Simulation summary

Calculations on As3B4N (No. 160) with DFT-PBE yield a volume per atom of 12.1 Å^3/atom.